Crystal & Symmetry & Functional & Calculated smallest direct gap [eV] \\
\hline
Na3SbO3 & I-43m & HSE06@PBE & 4.107 \\